an independent-particle absorption spectrum with spin-orbit coupling (r2SCAN, with HSE06's shift) run on Hg3Ta2O2F8 (P1), gap: HSE06, wavelength: 589, thickness: 500 finished: theoretical absorption onset relative to the band gap with spin–orbit coupling = 0.04 eV, index of refraction at λ = 589 nm with spin–orbit interaction = 2.62, SOC-included refractive-index anisotropy Δn at 589 nm = 1.860
an independent-particle absorption spectrum with spin-orbit coupling (PBE, with HSE06's shift) run on CsRbPb2Br6 (I-42m), gap: HSE06, wavelength: 589, thickness: 500 finished: theoretical absorption onset relative to the band gap with spin–orbit coupling = 0.05 eV, spread of the absorption onset energy E_onset between polarisations (with SOC) = 0.07 eV, α at 589 nm with spin–orbit interaction = 3.25 per μm, upper limit of solar power conversion efficiency (PCE) for a 500 nm film with SOC included = 27.8 %, index of refraction at λ = 589 nm with spin–orbit interaction = 2.43, SOC-included refractive-index anisotropy Δn at 589 nm = 0.194
an independent-particle absorption spectrum with spin-orbit coupling (r2SCAN, with HSE06's shift) run on Ca2Sr2SbBr5 (Immm, No. 71), gap: HSE06, wavelength: 589, thickness: 500 finished: theoretical absorption onset relative to the band gap with spin–orbit coupling = 0.00 eV, index of refraction at λ = 589 nm with spin–orbit interaction = 2.31, SOC-included refractive-index anisotropy Δn at 589 nm = 0.377
an independent-particle absorption spectrum with spin-orbit coupling (r2SCAN, with HSE06's shift) run on Ca2P2Se6 (P21/c, No. 14), gap: HSE06, wavelength: 589, thickness: 500 finished: theoretical absorption onset relative to the band gap with spin–orbit coupling = 0.12 eV, index of refraction at λ = 589 nm with spin–orbit interaction = 2.67, SOC-included refractive-index anisotropy Δn at 589 nm = 0.093